Computed values

| compound | space group | method | volume [Å³/atom] |
|---|---|---|---|
| Zn2Mn3Si5N10 | Cm | r2SCAN | 10.5 |